First-principles data

Within r2SCAN meta-GGA, SrPd₄Si₄ [I4/m] is found to have a net magnetic moment of 0.00 μB/atom.

Lu₃In [P6₃/mmc] was studied in r2SCAN meta-GGA (remark: the magnetic order is undecided), where its net magnetic moment equals 0.33 μB/atom.

Within r2SCAN meta-GGA, TaCu₆₃ [Fm-3m] is found to have a net magnetic moment of 0.00 μB/atom.

Within r2SCAN meta-GGA, Na3PO4 [Pmn21] is found to have a net magnetic moment of 0.00 μB/atom.

Within r2SCAN meta-GGA, Cd₄Zn₁₁CrSe₁₆ [I222] (remark: the magnetic order is undecided) is found to have a net magnetic moment of 0.12 μB/atom.

PdAl3 [P21/m] was studied in r2SCAN meta-GGA, where its net magnetic moment equals 0.00 μB/atom.

Mn₁₆Rh₁₅AgSi₁₆ [Cm] was studied in r2SCAN meta-GGA, where its net magnetic moment equals 1.27 μB/atom.

Cd₂Ge₂AsP₃ [C2] was studied in r2SCAN meta-GGA, where its net magnetic moment equals 0.00 μB/atom.

Be15CdSn16P32 [P-4] was studied in r2SCAN meta-GGA, where its net magnetic moment equals 0.00 μB/atom.

Within DFT (PBEsol), Nb₅V₂ [I4/mmm] is found to have a net magnetic moment of 0.00 μB/atom.

LaRhGa₃ [Cmcm] was studied in r2SCAN meta-GGA, where its net magnetic moment equals 0.00 μB/atom.

Within r²SCAN+U, Tl₂Ni₃F₈ [R-3m] (remark: the magnetic order is undecided) is found to have a net magnetic moment of 0.46 μB/atom.

Within r²SCAN+rVV10, Rb₂Zn₃SiAs₄ [C222] is found to have a net magnetic moment of 0.00 μB/atom.

BiTi7Si8O28 [C2] was studied in HSE06 hybrid DFT (remark: the magnetic order is undecided), where its net magnetic moment equals 0.02 μB/atom.

Within r²SCAN+U+rVV10, NiSc₄O₈ [Cmmm] is found to have a net magnetic moment of 0.00 μB/atom.

Within HSE06 hybrid DFT, Bi₈In₃GaNb₄O₂₈ [P2/m] is found to have a net magnetic moment of 0.00 μB/atom.

Within HSE06 hybrid DFT, SrTa4O11 [P6322] is found to have a net magnetic moment of 0.00 μB/atom.

Within r2SCAN meta-GGA, Ti₅₃PdC₂₇N₂₇ [P1] is found to have a net magnetic moment of 0.00 μB/atom.

Within r²SCAN+rVV10, Pt2CdSb [Pbcm] is found to have a net magnetic moment of 0.00 μB/atom.

Within HSE06 hybrid DFT, BiTiNbO₆ [Pna2₁] is found to have a net magnetic moment of 0.00 μB/atom.

SmCoGe₂ [Cmcm] was studied in r2SCAN meta-GGA (remark: 4f moments left out), where its net magnetic moment equals 0.00 μB/atom.

Ca₄₈GaGe₇O₆₄ [Fm-3m] was studied in r2SCAN meta-GGA, where its net magnetic moment equals 0.00 μB/atom.

Within optB88-vdW, SnSb4Se4 [P-3m1] is found to have a net magnetic moment of 0.00 μB/atom.

K₂Cu₅Te₅ [Cmcm] was studied in r²SCAN+rVV10, where its net magnetic moment equals 0.00 μB/atom.